| Crystal | Case | Theory | Remark | Shortest bond from adsorbate Br to surface Ti [Å] | Largest change in Br-H bond length on adsorption [Å] |
|---|---|---|---|---|---|
| HBr on clean TiC(100) | non-dissociative adsorption, θ = 0.82 nm⁻² | r2SCAN+rVV10 | at best metastable, as a reacted form is lower in r2SCAN+rVV10 | 3.01 | 0.006 |